Cs2Mn3S4 (space group Ibam) was studied in HSE, where its calculated direct gap E$_{g}$^dir equals 3.55 eV.